* Cs3Mn5O12 in P1: r2SCAN+U mean atomic volume 18.5 Å^3/atom
* Ir<sub>2</sub>PbSe<sub>4</sub> in C2/m: r2SCAN+rVV10 magnetization M 0.00 Bohr magnetons per atom
* La<sub>2</sub>N<sub>2</sub>S<sub>2</sub>Ti in Fmm2: r2SCAN+rVV10 crystallographic density D<sub>x</sub> 5.66 g/cc, E<sub>compound</sub> − E<sub>competing</sub> phases -39 meV atom⁻¹, E<sub>coh</sub> per atom 6.36 eV atom⁻¹
* BaTlZn in P6<sub>3</sub>/mmc: r2SCAN G-modulus 18 GPa, elastic modulus 46 GPa
* Sr3Ru2Tc2O12 in P-4: r2SCAN mean atomic volume 12.4 Å^3/atom
* Mg2In in P-62m: r2SCAN magnetization M 0.00 Bohr magnetons per atom
* RbS<sub>2</sub>Sn in R-3m: r2SCAN mean atomic volume 27.1 Å^3/atom
* B<sub>6</sub>NbV<sub>2</sub> in P6/mmm: PBE mean atomic volume 8.3 Å^3/atom
* Cs2MgHgF6 in Fm-3m: PBEsol, at 300 K with vibrations atomic volume at 300 K with phonon contributions (PBEsol) 16.86 Å^3/atom
* H<sub>2</sub>InRb in C2/m: r2SCAN crystallographic density D<sub>x</sub> 3.24 g/cc, E<sub>compound</sub> − E<sub>competing</sub> phases 42 meV atom⁻¹, E<sub>coh</sub> per atom 2.15 eV atom⁻¹
* Rb2LiNiF6 in I4/mmm: r2SCAN maximum magnetic moment on an individual atom 0.84 μB, magnetic polarization J 0.00 T, energy of the lowest non-ferromagnetic order relative to the ferromagnetic state -1 meV per magnetic atom
* Zn2CoMnO4 in Pc: r2SCAN+U+rVV10 maximum magnetic moment on an individual atom 3.96 μB, magnetic polarization J 0.00 T, energy of the lowest non-ferromagnetic order relative to the ferromagnetic state -99 meV per magnetic atom
* Hf<sub>3</sub>In<sub>2</sub>W<sub>3</sub> in P4/mmm: r2SCAN enthalpy of formation -0.08 eV atom⁻¹
* Heusler InPd<sub>2</sub>Ti: PBE crystallographic density D<sub>x</sub> 9.27 g/cc, E<sub>compound</sub> − E<sub>competing</sub> phases -27 meV atom⁻¹, E<sub>coh</sub> per atom 4.32 eV atom⁻¹, total DOS at the Fermi energy 0.92 per eV per atom
* BeCo<sub>4</sub>Sc<sub>2</sub>Si in R-3m: PBE mean atomic volume 12.2 Å^3/atom
* F<sub>6</sub>GdNaRb<sub>2</sub> in I4/m: r2SCAN (remark: the magnetic order is undecided) maximum magnetic moment on an individual atom 6.83 μB, magnetic polarization J 0.46 T, energy of the lowest non-ferromagnetic order relative to the ferromagnetic state 0.0 meV per magnetic atom
* Ag<sub>2</sub>F<sub>6</sub>Hf in P-3m1: PBE crystallographic density D<sub>x</sub> 5.80 g/cc, E<sub>compound</sub> − E<sub>competing</sub> phases 13 meV atom⁻¹, E<sub>coh</sub> per atom 4.51 eV atom⁻¹
* Ba<sub>2</sub>LaNbO<sub>6</sub> in C2/m: r2SCAN calculated band-gap energy 3.59 eV
* K<sub>2</sub>Ni<sub>3</sub>Se<sub>4</sub>Zn in C2: r2SCAN+rVV10 maximum magnetic moment on an individual atom 1.04 μB, magnetic polarization J 0.00 T, energy of the lowest non-ferromagnetic order relative to the ferromagnetic state -32 meV per magnetic atom
* KCuAu2S2 in C2/c: r2SCAN crystallographic density D<sub>x</sub> 6.09 g/cc, E<sub>coh</sub> per atom 3.45 eV atom⁻¹
* BeGa2S4 in I-42m: r2SCAN calculated minimum direct band gap 2.79 eV
* F<sub>3</sub>NaO<sub>2</sub>Tl<sub>2</sub> in R-3m: HSE06 calculated minimum direct band gap 1.75 eV
* BaBr<sub>4</sub>STl<sub>4</sub> in I4/m: r2SCAN magnetization M 0.00 Bohr magnetons per atom
* LaNiO<sub>4</sub>RuSr in I-4m2: r2SCAN+U maximum magnetic moment on an individual atom 1.13 μB, magnetic polarization J 0.32 T, absolute value of the spin polarization at E<sub>F</sub> 90 %, energy of the lowest non-ferromagnetic order relative to the ferromagnetic state 8 meV per magnetic atom
* Fe<sub>3</sub>O<sub>4</sub>Zn in P4<sub>2</sub>/mmc: r2SCAN+U maximum magnetic moment on an individual atom 3.42 μB, magnetic polarization J 0.00 T, energy of the lowest non-ferromagnetic order relative to the ferromagnetic state -47.1 meV per magnetic atom
* AuSiTm in P6<sub>3</sub>/mmc: PBE crystallographic density D<sub>x</sub> 10.81 g/cc, E<sub>compound</sub> − E<sub>competing</sub> phases 13 meV atom⁻¹, total DOS at the Fermi energy 0.38 per eV per atom
* KSc2InSe4 in P2/m: r2SCAN+rVV10 magnetization M 0.00 Bohr magnetons per atom
* trifluorosilane in R3m: rev-vdW-DF2 mean atomic volume 15.6 Å^3/atom
* F<sub>7</sub>KW in R3m: HSE06 calculated band-gap energy 6.52 eV
* stannic iodide in P-43m: r2SCAN+rVV10 crystallographic density D<sub>x</sub> 4.62 g/cc, E<sub>compound</sub> − E<sub>competing</sub> phases 31 meV atom⁻¹, E<sub>coh</sub> per atom 2.23 eV atom⁻¹; vs experiment: SnI4 (Pa-3): density = 4.46 g/cm³ (288 to 298 K), cohesive energy = 1.91 eV per atom (heats of formation)
* vanadium(II) iodide in Pnma: r2SCAN+rVV10 maximum magnetic moment on an individual atom 2.67 μB, magnetic polarization J 0.37 T, energy of the lowest non-ferromagnetic order relative to the ferromagnetic state 4.5 meV per magnetic atom
* quadruple perovskite CaCu3Fe4O12 in Im-3: HSE06 E<sub>g</sub> (HSE06) 0.00 eV